HSE predicts that Rb2AgVSe4 [Ibam] has a computed smallest direct band-gap energy Eg,dir of 1.74 eV and a bandgap calculated with spin–orbit coupling (SOC) of 1.57 eV.

r2SCAN+rVV10 predicts that Sr2LaY2Se4I2 [P-3m1, trigonal] has a computed energy band gap of 0.0 eV.

HSE06 with independent particles gives CuNbO3 [R-3c, rhombohedral] (wavelength: 193) a HSE06 absorption coefficient at 193 nm of 73.28 per μm and an independent-particle optical dielectric constant from the HSE06 band structure of 6.62.

r²SCAN predicts that TiTaC2 [P63/mmc, hexagonal] has a V/N of 11 A^3/atom.